DFT results

[DFT-r2SCAN] diffusion of the interstitial N along the (114)[1-10] symmetric tilt grain boundary in C11b WSi2 (remark: not checked against measurements): segregation energy from the same defect in bulk WSi2 (negative if bound) = -2.56 eV